Formula  Functional  Internuclear separation of the reacting V–Cl bond in the first reactant [Å]  Mayer's bond order for the reacting vanadium-chlorine bond in the first-listed reactant  V partial charge in the first reactant (Hirshfeld scheme) [e]  Bond distance d(H–N) (reactant 2, reacting bond) [Å]  MBO(H–N) for the reacting bond in the second reactant
the gas-phase protolysis VOCl3 + HN(CH3)2 → VO(N(CH3)2)Cl2 + HCl  ωB97X-D3(BJ)  2.12  1.12  0.45  1.01  0.98